First-principles data

Within r²SCAN, BiRuO₃ in R3c (+2.25% shear strain between [0001] and [1-100]) is found to have a density of states within about 0.2 eV of the Fermi level of 0.617 states/eV per atom, an energy relative to the unstrained cell of 1.628 meV/atom and a shear stress of 1.905 GPa.

A sheet of TaWS4 (-1.5% uniaxial strain in its plane, at right angles to a shortest lattice vector) was studied in GGA-PBE, where its density of states within about 0.2 eV of the Fermi level equals 0.417 states/eV per atom.

CoNiO₂ in R3̄m was studied in GGA-PBE, where its density of states within about 0.2 eV of the Fermi level equals 0.684 states/eV per atom, its mean Fermi velocity equals 1.227 10⁵ m/s, its spin polarisation near the Fermi level equals -99.94 % and its largest spin moment on one atom equals 2.378 μB.

Within GGA-PBEsol, La2Au2GeIn in P3m1 is found to have a density of states within about 0.2 eV of the Fermi level of 0.710 states/eV per atom.

YTiO₃ in Pm3̄m was studied in GGA-PBE, where its density of states within about 0.2 eV of the Fermi level equals 0.393 states/eV per atom, its shear modulus (Hill average) equals 58.12 GPa, its Young's modulus (Hill average) equals 158.2 GPa, its elastic constant C11 equals 340.3 GPa, its elastic constant C12 equals 114.4 GPa and its elastic constant C44 equals 35.99 GPa.

CoAu2In3 in P3m1 was studied in GGA-PBEsol (remark: doubtful), where its density of states within about 0.2 eV of the Fermi level equals 0.692 states/eV per atom.

Within SCAN, Sr₂ZrNbO₆ in I4/m is found to have a density of states within about 0.2 eV of the Fermi level of 0.240 states/eV per atom.

Within RPBE, Zr2TiN3 in P-3m1 (-1.5% biaxial strain in the (0001) plane) is found to have a density of states within about 0.2 eV of the Fermi level of 0.336 states/eV per atom.

Within GGA-PBEsol, Ti₃PtSi₄ in Pm (+2% uniaxial strain along [001], other dimensions held) is found to have a density of states within about 0.2 eV of the Fermi level of 0.636 states/eV per atom.

Within RPBE, oP10-iron tetraboride (at 10 GPa) is found to have a density of states within about 0.2 eV of the Fermi level of 0.332 states/eV per atom.

Within optB88-vdW, Nb₂CN in P4/mmm is found to have a density of states within about 0.2 eV of the Fermi level of 0.445 states/eV per atom and a mean Fermi velocity of 7.748 10⁵ m/s.

Zr₂CN in P4/mmm was studied in GGA-PBE, where its density of states within about 0.2 eV of the Fermi level equals 0.256 states/eV per atom, its mean Fermi velocity equals 7.936 10⁵ m/s, its shear modulus (Hill average) equals 173.2 GPa, its Young's modulus (Hill average) equals 418.0 GPa, its elastic constant C11 equals 463.8 GPa and its elastic constant C12 equals 142.1 GPa.

FeNbO₄ (ferric niobate) in Cmmm was studied in GGA-PBEsol (remark: not the ground state; doubtful), where its density of states within about 0.2 eV of the Fermi level equals 0.169 states/eV per atom and its spin polarisation near the Fermi level equals -30.64 %.

TaGe2 in P6222 (+1.5% uniaxial strain along [0001]) was studied in GGA-PBEsol, where its density of states within about 0.2 eV of the Fermi level equals 0.404 states/eV per atom and its uniaxial stress, positive in tension equals 5.721 GPa.

KTi2TaO6 in P4mm (at 10 GPa) was studied in r²SCAN (remark: not the ground state), where its density of states within about 0.2 eV of the Fermi level equals 0.149 states/eV per atom, its spin polarisation near the Fermi level equals 65.53 % and its largest spin moment on one atom equals 1.192 μB.

Within GGA-PBE, CdSnSTe in R3m (remark: doubtful) is found to have a density of states within about 0.2 eV of the Fermi level of 0.083 states/eV per atom.

Within GGA-PBEsol, ZrTaC₂ in R3̄m is found to have a density of states within about 0.2 eV of the Fermi level of 0.262 states/eV per atom.

Within GGA-PBEsol, BaMnPAs in I4/mmm (remark: doubtful) is found to have a density of states within about 0.2 eV of the Fermi level of 0.384 states/eV per atom.

hexagonal GST-124 in R3̄m was studied in RPBE (remark: doubtful), where its density of states within about 0.2 eV of the Fermi level equals 0.306 states/eV per atom.

Within GGA-PBEsol, BaLu2Zr in P-6m2 is found to have a density of states within about 0.2 eV of the Fermi level of 1.190 states/eV per atom and a mean Fermi velocity of 2.563 10⁵ m/s.

Ta₆C₂N in P312 (+1.5% biaxial strain in the (0001) plane, other dimensions held) was studied in r²SCAN, where its density of states within about 0.2 eV of the Fermi level equals 0.319 states/eV per atom.

LiCd3 in Fm-3m (at 3 GPa) was studied in LAK, where its density of states within about 0.2 eV of the Fermi level equals 0.216 states/eV per atom and its mean Fermi velocity equals 14.05 10⁵ m/s.

Within GGA-PBEsol, CoNiRhAl in I4̄m2 is found to have a density of states within about 0.2 eV of the Fermi level of 1.030 states/eV per atom, a mean Fermi velocity of 2.544 10⁵ m/s, a spin polarisation near the Fermi level of -46.45 %, a largest spin moment on one atom of 1.232 μB, a Drude plasma energy (mean over directions) of 4.854 eV and a Drude plasma energy (in the basal plane) of 4.765 eV.

Within r2SCAN+rVV10, D022 vanadium trialuminide (+2.4% biaxial strain in the (001) plane) is found to have a density of states within about 0.2 eV of the Fermi level of 0.224 states/eV per atom, a mean Fermi velocity of 1.964 10⁵ m/s, an energy relative to the unstrained cell of 15.87 meV/atom and a mean in-plane stress, positive in tension of 7.056 GPa.

Ni4Cd3Ge3 in P2/m (at 5 GPa) was studied in r²SCAN, where its density of states within about 0.2 eV of the Fermi level equals 0.315 states/eV per atom.

Zr₂Ti₂CN₃ in R3̄m (+1.5% biaxial strain in the (0001) plane, other dimensions held) was studied in TPSS, where its density of states within about 0.2 eV of the Fermi level equals 0.353 states/eV per atom.

Within RPBE+SOC, rock-salt TiC in Fm-3m is found to have a density of states within about 0.2 eV of the Fermi level of 0.149 states/eV per atom.

Within r2SCAN+rVV10, FeNbS₄ in P6̄m2 (no spin) is found to have a density of states within about 0.2 eV of the Fermi level of 0.899 states/eV per atom.

WMo₂ in Fmmm (+1% uniaxial strain along [001]) was studied in LDA, where its density of states within about 0.2 eV of the Fermi level equals 0.548 states/eV per atom and its mean Fermi velocity equals 7.783 10⁵ m/s.

Within LDA, WReS₄ in P6̄m2 is found to have a density of states within about 0.2 eV of the Fermi level of 0.584 states/eV per atom.

Within LDA, TiNbGe₂ in Cmmm (+2.4% shear strain between [010] and [001]) is found to have a density of states within about 0.2 eV of the Fermi level of 0.546 states/eV per atom.

TiAg in P4/nmm (on the lattice of TiCu) was studied in GGA-PBEsol, where its density of states within about 0.2 eV of the Fermi level equals 0.468 states/eV per atom, its mean Fermi velocity equals 4.776 10⁵ m/s, its Drude plasma energy (mean over directions) equals 4.564 eV, its Drude plasma energy (in the basal plane) equals 4.902 eV, its Drude plasma energy (along c) equals 3.800 eV and its resistivity times mean free path, ρλ (mean over directions) equals 11.53 10⁻¹⁶ Ω m².